First-principles data

At the HSE level, SnInAu (110) in F-43m (11.7 Å film) shows a work function of 4.32 eV. According to MACE-MPA-0 (machine-learned potential), Pd5Pt (100) in C2/m (4.5 Å film) has a surface energy of 1.36 J/m2. At the r²SCAN level, In8CuCoPd2 in I4/mmm shows a density of 8.296 g/cm³, a mean distance to the nearest neighbour of 2.686 Å, a lattice constant a of 6.297 Å, a lattice constant c of 12.66 Å, a mean distance from Co to its 8 nearest neighbours of 2.663 Å and a mean distance from Cu to its 8 nearest neighbours of 2.739 Å. At the GGA-PBEsol level, a neutral V_Lu center in RuLuNaH6 in F-43m (36-atom cell) shows a theoretical widest gap near the Fermi level of 1.433 eV and a theoretical gap between filled and empty levels of 0.303 eV. According to HISS, Ga4Zn3PtCa2 in P-4m2 has a density of states within about 0.4 eV of the Fermi level of 0.361 states/eV per atom. At the HSE level, a film, in (001) orientation, of Bi2Pd4Sr (about 11 Å thick (on the ordered crystal's own axes), with As for the outermost Bi) shows a theoretical band gap of 0.00 eV. At the HSE level, CuPt2 (100) in Cmcm (5.6 Å film) shows a theoretical band gap of 0.00 eV. At the r²SCAN level, VSi2O6 (001) in C2/c (5.0 Å film) shows a largest spin moment on one atom of 0.826 μB.